DFT results

Compound & Space group & Case & Functional & Remark & Result \\
\hline
gas-phase reaction AlH2(NEtMe) → AlH(NEtMe) + H & - & - & a collision-limit estimate on r2SCAN-D4//PBE0-D3(BJ) & not checked against measurements & log10 of an upper bound on the high-pressure rate constant in s⁻¹ (200 °C) -21.1; log10 of an upper bound on the high-pressure rate constant in s⁻¹ (300 °C) -14.6; log10 of an upper bound on the high-pressure rate constant in s⁻¹ (400 °C) -10.0 \\
the aqueous cleavage of the Si-N bond of SiH(OH)2-NHSiH3 (a cluster model of silicon nitride) by HF2⁻ & - & 3 further explicit waters, etchant at 1 mol/L, associative path & DLPNO-CCSD(T)/CBS//B3LYP-D4 plus ωB97M-V/SMD solvation & this method missed its lab check; the change with temperature is unreliable; ωB97M-V's Si-N barriers are far below those from measured etch rates & log10 of the Eyring rate per bond in s⁻¹ (80 °C, 1 mol/L of etchant) 1.4 \\
a-Si$_{3}$N$_{4}$ with 4.3 NH$_{2}$/nm² and 4.3 NH/nm² & - & reaction N-H* + MoOF4 → N-MoOF3* + HF at a full inhibitor layer of acetic acid (bound by AcOH + NH2* → C2H3O2* + NH3; 4.3 per nm²), less one molecule per cell,, 1.16 nm² surface unit cell & r2SCAN+rVV10 & not checked against measurements; its edge-sharing tetrahedra may be unusually reactive; one patch of a glass that a learned potential made; the slab has a lower form & transition-state energy (relative to the separated reactants) -0.15 eV; activation barrier (from the adsorbed state) 1.11 eV; shift of the transition-state energy by the inhibitor (inhibited less uninhibited surface, each at its best site) 0.51 eV; reaction energy (from the separated reactants to the adsorbed products) -0.82 eV; reaction energy (from the separated reactants to the separated products) -0.18 eV \\
CoSi & P2$_{1}$3 & Si randomly substituted for Co, defect-to-lattice-site ratio 6.2:100, corresponding to 12% of the cobalt positions & DFT (PBEsol) & not fully relaxed & density 6.28 g/cm³; volume change from the perfect crystal with as many sites (uncertain by 0.5 points or more) 4.2 % \\
non-crystalline TiO$_{2}$ with 4.1 surface OH groups per square nanometer & - & reaction O-[C6H11]* + Ru(EtCp)2 → O-Ru(EtCp)* + [C6H11]EtCp (Ru(EtCp)2 = bis(ethylcyclopentadienyl)ruthenium) at a full inhibitor layer of 3-hexyne (bound by hexyne + H* → C6H11*; 2.7 per nm²), less one molecule per cell,, 1.46 nm² surface unit cell & r2SCAN+rVV10 & not checked against measurements; an unconfirmed saddle; one patch of a glass that a learned potential made & transition-state energy (relative to the separated reactants) 1.22 eV; activation barrier (from the adsorbed state) 2.31 eV \\
the reaction Co(tmeda)* → Co(CH3N(CH3)CH2CHN(CH3)CH3)* + H* on Si-terminated CoSi2(111) & - & tmeda: tetramethylethylenediamine & harmonic transition-state theory on rev-vdW-DF2 & this method missed its lab check on barriers; the barrier may be too low, as DFT didn't follow the whole path & log10 of the forward rate constant in s⁻¹ (200 °C) 5.3; log10 of the forward rate constant in s⁻¹ (300 °C) 6.7; log10 of the forward rate constant in s⁻¹ (400 °C) 7.7; log10 of the backward rate constant in s⁻¹ (300 °C, per site at unit coverages) 4.9 \\
the reaction CH3C(CH)CH* → CH3CCH* + CH* on Mo(110) & - & - & RPBE//rev-vdW-DF2 & - & activation barrier from the adsorbed reactant 0.32 eV \\
short-circuited SrRuO$_{3}$/PbTiO$_{3}$/SrRuO$_{3}$ (001) capacitor with a tetragonal P4mm film and RuO$_{2}$-terminated electrodes & - & abrupt interfaces, cubic perovskite SrRuO$_{3}$ strained to match a single-domain, PbO-terminated film of 17 cation planes, biaxial film strain -3%, planes numbered from the film face carrying negative bound charge & r2SCAN+rVV10 & not checked against measurements & mean cation Bader charge in cation plane 13 1.43 e; mean cation Bader charge in cation plane 14 2.27 e; mean cation Bader charge in cation plane 15 1.43 e; mean cation Bader charge in cation plane 16 2.26 e; mean cation Bader charge in cation plane 17 1.41 e \\
CH3CHCH3 adsorbed on Ni/Si-terminated NiSi(111) & - & - & rev-vdW-DF2 & - & shortest bond from adsorbate C to surface Si 1.93 Å; C-C bond length within the adsorbate 1.53 Å \\
O-adsorbed RuAl(110) (θ = 12.0 O/nm², initially adsorbate-free surface) & - & reaction O(g) → O(surface), surface unit cell of 1.00 nm² & r2SCAN+rVV10 & this method missed its lab check; a rebuilt layer, which a real surface needn't reach; r2SCAN+rVV10's magnetism here may be an artefact; this coverage is unstable against its neighbours, or a lower structure was missed & mean reaction energy (from zero up to this coverage) -6.52 eV \\
additional indium atom in the amorphous W$_{2}$N matrix & - & geometry-optimized from the largest cavities, site average & DFT (r2SCAN) & not checked against measurements; a learned potential made the glass; the glass settled further at some sites & solution energy (against bulk In) 1.20 eV \\
gas-phase ion-pair formation e⁻ + InMeEt → InEt⁺ + CH3⁻ + e⁻ & - & - & r2SCAN-D4//ωB97X-D3(BJ) & not checked against measurements & thermochemical threshold energy at 0 K 8.05 eV \\